Crystal  Symmetry  Case  Theory  Remark  Result
MgHg<sub>2</sub>CdTe<sub>4</sub>  I-42m, no. 121  -  HSE06+D3  -  computed least direct gap 1.24 eV; computed band gap with spin-orbit coupling 0.95 eV; density 6.58 g/cm³; energy above competing phases 26 meV/atom
V<sub>2</sub>O<sub>5</sub>  Pnma, no. 62  zirconium substituting for vanadium  r²SCAN+rVV10, against HSE06's band edges  -  defect's donor level, below the conduction-band bottom 1.70 eV; defect's acceptor level, above the valence-band top 1.86 eV; defect's deepest level, from the nearer band edge 1.70 eV
Dy<sub>2</sub>Co<sub>2</sub>In  Cmmm, no. 65  -  r2SCAN meta-GGA  4f moments left out  largest atomic moment 1.52 μB; magnetisation 0.00 T; size of the spin polarisation at Fermi level 0.00 %; lead of parallel spins over the best other order -29 meV per magnetic atom
pyrochlore Dy<sub>2</sub>Zr<sub>2</sub>O<sub>7</sub>  -  -  HSE06 hybrid DFT  4f levels left out  computed least direct gap 4.38 eV
Li<sub>2</sub>PdSb(110)  F-43m, no. 216  -  r2SCAN meta-GGA  -  adsorption energy of whole H2O in r2SCAN -0.92 eV
TmPdGa<sub>5</sub>(112)  P4/mmm, no. 123  -  r2SCAN meta-GGA  -  adsorption energy of whole H2S in r2SCAN -0.63 eV
ZnAlPS  Pmn2<sub>1</sub>, no. 31  -  r²SCAN+rVV10  -  bulk modulus 84 GPa
Bi<sub>3</sub>InS<sub>6</sub>  P2<sub>1</sub>/m, no. 11  -  the study of doping limits (r²SCAN+rVV10, against HSE06's band edges)  -  n-type doping limit below the conduction-band bottom 0.34 eV
LiCaAs  F-43m, no. 216  -  derived from HSE06, and from the study of doping limits (r²SCAN, against HSE06's band edges)  -  span between the two doping limits -1.53 eV
Cu10Hg3Zn2Ge5S20  C2  (001) surface  r2SCAN meta-GGA  -  surface energy 0.46 J/m²
Be<sub>2</sub>Si<sub>2</sub>AsP<sub>3</sub>  C2, no. 5  -  r2SCAN meta-GGA  -  binding energy of a hydrogen-like donor 53.9 meV; orbital radius of a hydrogen-like donor 13.2 Å; static permittivity that screens a point charge 10.1
Cd2SeS  I-42d  -  HSE06 hybrid DFT  -  computed least direct gap 1.79 eV; computed band gap with spin-orbit coupling 1.72 eV